Calculated properties

Zr3Sc3Bi2N4 [Pnnm, No. 58] was studied in r²SCAN, where its shear modulus of elasticity equals 68 GPa and its Young's modulus (Y) equals 175 GPa.
zinc diazide [C2, No. 5] was studied in r²SCAN+rVV10, where its shear modulus of elasticity equals 8 GPa and its Young's modulus (Y) equals 21 GPa.
Within r²SCAN, Zr2Hf2CsN5 [R-3m, No. 166] is found to have a shear modulus of elasticity of 94 GPa and a Young's modulus (Y) of 237 GPa.
TiKON [I2_12_12_1, No. 24] was studied in r²SCAN, where its shear modulus of elasticity equals 27 GPa and its Young's modulus (Y) equals 71 GPa.